Computed values

Within HSE, the Ga_Sb⁰ defect (site 2 of 3) in Ga4AlAs2Sb3 in Cm (30-atom cell) is found to have a calculated largest eigenvalue gap in the neighborhood of the Fermi level of 0.682 eV and a calculated highest occupied to lowest unoccupied eigenvalue gap of 0.000 eV. Within GGA-PBEsol, the Ge_Ga defect in LaGaAl in P6_3/mmc (1 in 8) is found to have an average DOS within approximately ±0.4 eV of the Fermi level of 0.635 states/eV per atom.